First-principles data

rhombohedral Ni₂CuIn₄ (space group R3̄m), in the Ni₂CuSn₄ lattice; DFT (PBEsol); C33: 113.5 GPa; C44: 40.44 GPa; polycrystalline Poisson's ratio ν (Hill average): 0.374; aggregate compressional wave velocity VP: 3.897 km/s; vt (polycrystal): 1.747 km/s; elastic Debye temperature θD: 222.4 K
Pb2FeBiO6 (space group Fm-3m); MS-B86bl; net magnetic moment μ: 0.30 μB/atom
Ca2SnO4 (space group I4/mmm); hybrid DFT (HSE06); density: 4.543 g/cm^3; mean NN distance: 2.064 Å; lattice parameter a: 4.007 Å; c: 11.97 Å; mean Sn-site bond distance (CN = 6): 2.015 Å
tetragonal V₂FeNi₃ (space group P4/mmm); DFT (PBEsol); net magnetic moment μ: 0.51 μB/atom
vacancy-ordered double perovskite Rb₂PtCl₆, under biaxial strain of -0.5% in the (001) plane; evGW0@r2SCAN; calculated E_gap: 4.77 eV
sulvanite-type Cu₃TaS₄; GW (G0W0@HSE06) (remark: doubtful: the step to a band edge, which was taken from another method's bands, may not hold here); calculated E_gap: 3.13 eV; vs expt.: band gap = 2.75 eV (sulvanite)
rhombohedral CoPt₂Pd₃ (space group R32); EAM (force field); B0: 240 GPa
triclinic LiMnPO₅ (space group P1̄); evGW@r2SCAN; calculated direct gap Eg,dir: 3.828 eV